Computed values

| compound | space group | theory | crystallographic density Dx [g cm⁻³] | E_hull (compound itself excluded from the hull) [meV atom⁻¹] | density of states at the Fermi level [per eV per atom] |
|---|---|---|---|---|---|
| orthorhombic BaHfZrOs3PdAl2 | #59 | PBEsol | 10.86 | 60 | 0.33 |